We ran ωB97M-V//PBE0-D3(BJ) on the gas-phase reaction Fe(iPr-amd)2 + NH3 → Fe(NH2)(iPr-amd) + HiPr-amd (iPr-amd: N,N'-diisopropylacetamidinato) (remark: not checked against measurements) and found that its reaction free energy at 700 K and 1 bar is 28 kJ/mol.